DFT results

Crystal	Symmetry	Method	Result
Sc₂GaAl	Cmcm	DFT-r2SCAN	ΔHf -0.5 eV per atom
Cs₂Rb₃AgAu₄	R3̄m	r2SCAN+rVV10	shear modulus G 9 GPa; tensile modulus 22 GPa
H₃IO₂	P1̄	r2SCAN, of the electrons alone	refractive index (RI) 1.753; birefringence Δn 0.208
Cs₂ThF₆	Fm3̄m	DFT-HSE06	cell volume per atom 26 Å³ per atom
USbSe	P4/nmm	r2SCAN+rVV10	calculated density 9.38 g/cc; energy relative to the most stable decomposition products -102 meV/atom; atomisation energy per atom 5.02 eV per atom; DOS at EF 0.58 per eV per atom
EuZn	Pm3̄m	DFT-r2SCAN	calculated density 7.02 g/cc; energy relative to the most stable decomposition products -34 meV/atom; atomisation energy per atom 2.12 eV per atom; DOS at EF 0.72 per eV per atom
Rb₂Ni₃S₄	Fmmm	DFT-r2SCAN	ΔHf -0.9 eV per atom
RbFe₂F₆	Imma	r2SCAN+rVV10	computed bandgap energy 0.0 eV
La₆OsI₁₀	P1̄	DFT-HSE06	computed bandgap energy 0.7 eV
Ru₃Pd	P6₃/mmc	DFT-r2SCAN	magnetization M 0.0 μB/atom
Li₂Co₃S₄	C2/c	DFT-r2SCAN	ΔHf -0.7 eV per atom
K₄IrO₅	I4	DFT-r2SCAN	cell volume per atom 17 Å³ per atom
SiAs₂S₅	C2	r2SCAN+rVV10	calculated density 2.45 g/cc; energy relative to the most stable decomposition products 55 meV/atom; atomisation energy per atom 3.62 eV per atom
TiV₂H	P4/nmm	DFT-r2SCAN	max. atomic moment 1.20 Bohr magnetons; μ_0M_s 0.00 T; magnitude of the spin polarization at the Fermi level 0.0 %; energetic preference for ferromagnetism over the lowest-lying alternative ordering -36 meV per magnetic atom
Gd₆CoSi₃	Immm	DFT-r2SCAN	calculated density 7.46 g/cc; energy relative to the most stable decomposition products 58 meV/atom; atomisation energy per atom 4.83 eV per atom; DOS at EF 0.46 per eV per atom
Cr3Si-type Ti₃Hg	-	DFT-r2SCAN	calculated density 8.28 g/cc; DOS at EF 0.82 per eV per atom